Calculations on calcium-doped Hf₀.₇₅Zr₀.₂₅O₂ in the polar Pca2_1 phase, Ca on 3.12% of cation sites with compensating V_O on 1.56% of O sites (zero stress, one Hf₂₃Zr₈CaO₆₃ special quasirandom structure (SQS)) with r2SCAN+rVV10 yield a volume per cation site of 33.47 Å³ and a mean polar displacement of the anions from their fluorite sites of 0.276 Å.